Simulation summary

Compound	Symmetry	System	Theory	Remark	Result
K2Sn2O3	I213	(201) surface	r2SCAN meta-GGA	on (201), N next to Sn, H to O	final-state energy for NH₃ dissociation onto adjacent sites (r2SCAN) -1.49 eV
LiZn2InSeS3	P2/m	-	r2SCAN+rVV10	-	ρ_calc 4.07 g/cm3; E_hull (compound itself excluded from the hull) 91 meV per atom; E_coh per atom 3.38 eV atom⁻¹